First-principles data

| crystal | space group | case | method | result |
|---|---|---|---|---|
| Cs$_{2}$GeP$_{2}$ | No. 72 | antimony atom occupying a germanium lattice site, substitution level 1/6 | HSE06 | theoretical largest spacing between adjacent energy levels near the Fermi level 0.939 eV; theoretical E$_{LUMO}$ − E$_{HOMO}$ 0.575 eV; cell spin magnetic moment 1 μB; largest on-site spin moment 0.112 μB |
| HgZn5Te6 | R3 | neutral Te vacancy (site 1 of 4), 24-atom cell | HSE06 | theoretical largest spacing between adjacent energy levels near the Fermi level 1.971 eV; theoretical E$_{LUMO}$ − E$_{HOMO}$ 1.971 eV |
| ordered Sn$_{0.5}$Ge$_{0.5}$O$_{2}$ | No. 65 | aluminum atom occupying a tin lattice site, Al doping level: 12.5% | r2SCAN | theoretical largest spacing between adjacent energy levels near the Fermi level 2.096 eV; theoretical E$_{LUMO}$ − E$_{HOMO}$ 0.000 eV |
| Al$_{2}$B$_{3}$N$_{5}$ | No. 119 | indium atom occupying a boron lattice site (site 2 of 2), In doping level: 6.67% | B3PW91 | theoretical largest spacing between adjacent energy levels near the Fermi level 4.226 eV; theoretical E$_{LUMO}$ − E$_{HOMO}$ 4.226 eV |